1. bare RuAl(110) surface, surface Ru atom (bonded to H, 6 Al and 4 Ru; level with the adsorbate-free surface's top heavy atom; one of 2 alike) beside reacted SiH3 (split into SiH (on Ru) and 2 × H (on Ru)), coverage 1.00 per nm²: PBEsol ΔSCF on r2SCAN+rVV10 geometries (remark: its lab check passed, but had no case like this; other products may be lower) ΔBE(Ru 3d5/2) vs. the substrate peak -0.05 eV